[r2SCAN] ErHg2 (P6/mmm, no. 191): interband ε2 (0.5 eV) = 18, interband ε2 (0.75 eV) = 17, interband ε2 (1 eV) = 18, interband ε2 (1.25 eV) = 24, interband ε2 (1.5 eV) = 23, interband ε2 (2 eV) = 17
[r2SCAN] Hf8AgZn3 (P4/mmm, no. 123): interband ε2 (0.5 eV) = 40, interband ε2 (0.75 eV) = 26, interband ε2 (1 eV) = 24, interband ε2 (1.25 eV) = 24, interband ε2 (1.5 eV) = 20, interband ε2 (2 eV) = 20
[r2SCAN] ZrCuSi2 (P4/nmm, no. 129): interband ε2 (0.5 eV) = 28, interband ε2 (0.75 eV) = 22, interband ε2 (1 eV) = 24, interband ε2 (1.25 eV) = 22, interband ε2 (1.5 eV) = 25, interband ε2 (2 eV) = 22
[r2SCAN] LaRuSn2 (Cmcm): interband ε2 (0.5 eV) = 29, interband ε2 (0.75 eV) = 20, interband ε2 (1 eV) = 20, interband ε2 (1.25 eV) = 26, interband ε2 (1.5 eV) = 26, interband ε2 (2 eV) = 19
[r2SCAN] Sr2Pt2Zn (Immm, no. 71): interband ε2 (0.5 eV) = 18, interband ε2 (0.75 eV) = 21, interband ε2 (1 eV) = 22, interband ε2 (1.25 eV) = 16, interband ε2 (1.5 eV) = 13, interband ε2 (2 eV) = 8.6
[r2SCAN] LaPt2In (R-3m, no. 166): interband ε2 (0.5 eV) = 55, interband ε2 (0.75 eV) = 45, interband ε2 (1 eV) = 26, interband ε2 (1.25 eV) = 18, interband ε2 (1.5 eV) = 17, interband ε2 (2 eV) = 11
[r2SCAN] WFe4Pd (F-43m, no. 216): interband ε2 (0.5 eV) = 46, interband ε2 (0.75 eV) = 73, interband ε2 (1 eV) = 59, interband ε2 (1.25 eV) = 46, interband ε2 (1.5 eV) = 34, interband ε2 (2 eV) = 27
[r2SCAN] YAl3 (P6_3/mmc, no. 194): interband ε2 (3 eV) = 21, interband ε2 (5 eV) = 7.7
[r2SCAN] LaPdPtGe2 (P4/nmm, no. 129): interband ε2 (0.5 eV) = 52, interband ε2 (0.75 eV) = 51, interband ε2 (1 eV) = 33, interband ε2 (1.25 eV) = 25, interband ε2 (1.5 eV) = 19, interband ε2 (2 eV) = 11
[r2SCAN] Ba3Zn2In3 (C2/m, no. 12): interband ε2 (0.5 eV) = 60, interband ε2 (0.75 eV) = 39, interband ε2 (1 eV) = 29, interband ε2 (1.25 eV) = 26, interband ε2 (1.5 eV) = 22, interband ε2 (2 eV) = 13
[r2SCAN] Hf3Zn2Al3 (Cmcm, no. 63): interband ε2 (0.5 eV) = 76, interband ε2 (0.75 eV) = 41, interband ε2 (1 eV) = 33, interband ε2 (1.25 eV) = 30, interband ε2 (1.5 eV) = 23, interband ε2 (2 eV) = 18
[r2SCAN] Fe4Pt5 (I4/mmm, no. 139): interband ε2 (3 eV) = 17, interband ε2 (5 eV) = 6.3
[r2SCAN] SrCa2Au2 (P4/mbm): interband ε2 (0.5 eV) = 57, interband ε2 (0.75 eV) = 39, interband ε2 (1 eV) = 35, interband ε2 (1.25 eV) = 28, interband ε2 (1.5 eV) = 20, interband ε2 (2 eV) = 7.9
[r2SCAN] Sc6Ni5Zn (Cmmm, no. 65): interband ε2 (0.5 eV) = 52, interband ε2 (0.75 eV) = 23, interband ε2 (1 eV) = 13, interband ε2 (1.25 eV) = 8.9, interband ε2 (1.5 eV) = 5.6, interband ε2 (2 eV) = 6.6
[r2SCAN] KPd2P2 (C2/m, no. 12): interband ε2 (3 eV) = 6.6, interband ε2 (5 eV) = 4.6
[r2SCAN] Zr3Rh (Cmcm, no. 63): interband ε2 (3 eV) = 16, interband ε2 (5 eV) = 10
[r2SCAN] Y5Ru4Ga (P4/mmm, no. 123): interband ε2 (0.5 eV) = 37, interband ε2 (0.75 eV) = 11, interband ε2 (1 eV) = 14, interband ε2 (1.25 eV) = 15, interband ε2 (1.5 eV) = 14, interband ε2 (2 eV) = 12
[r2SCAN] Fr2K(CO3)2 (C2/m, no. 12): interband ε2 (3 eV) = 0.00, interband ε2 (5 eV) = 0.00
[r2SCAN] In4SnBi (Pmma, no. 51): interband ε2 (0.5 eV) = 150, interband ε2 (0.75 eV) = 106, interband ε2 (1 eV) = 71, interband ε2 (1.25 eV) = 50, interband ε2 (1.5 eV) = 37, interband ε2 (2 eV) = 26
[r2SCAN+rVV10] YTe5 (Cmcm, no. 63): interband ε2 (3 eV) = 5.2, interband ε2 (5 eV) = 8.8
[r2SCAN] NbVNi (Amm2): interband ε2 (0.5 eV) = 127, interband ε2 (0.75 eV) = 79, interband ε2 (1 eV) = 61, interband ε2 (1.25 eV) = 46, interband ε2 (1.5 eV) = 46, interband ε2 (2 eV) = 30
[r2SCAN] Ca8MgAu2 (C2/m, no. 12): interband ε2 (0.5 eV) = 96, interband ε2 (0.75 eV) = 53, interband ε2 (1 eV) = 32, interband ε2 (1.25 eV) = 18, interband ε2 (1.5 eV) = 12, interband ε2 (2 eV) = 6.9
[r2SCAN] SrIrGa2 (Pmmn, no. 59): interband ε2 (0.5 eV) = 42, interband ε2 (0.75 eV) = 42, interband ε2 (1 eV) = 37, interband ε2 (1.25 eV) = 26, interband ε2 (1.5 eV) = 20, interband ε2 (2 eV) = 12
[r2SCAN] Sc2ZrAu6 (C2/m, no. 12): interband ε2 (3 eV) = 12, interband ε2 (5 eV) = 13